Computed values

When LiTaO3 (R3c) is measured, the smallest direct gap is 4.9 eV (298 K).
Task: estimate the HSE result for LiTaO3 (R-3c).
Answer: calculated smallest direct gap 4.814 eV

Task: estimate the Stillinger-Weber (force field) result for Hg2Zn3Se2STe2 (P1) (P1 order with 54% unlike pairs).
Answer: configurational energy relative to the ordered Cm structure containing 46% unlike pairs 0.116 meV per atom